- w-Al0.67Sc0.33N(0001) capacitor (Pt(111) electrodes, shorted, V = 0), 8 cation planes thick, ordered alloy with zigzag chains of the rarer cation, fcc Pt strained to fit the film, abrupt single-domain model, polarized from bottom to top, with one added H atom in the layer of cation plane 7 from the bottom, one per 55 Å², neutral cell, planes counted from the interface that the polarization points away from: r2SCAN+rVV10 (remark: not checked against measurements) out-of-plane polar cation-anion offset in cation plane 7 0.58 Å, out-of-plane polar cation-anion offset in cation plane 8 0.65 Å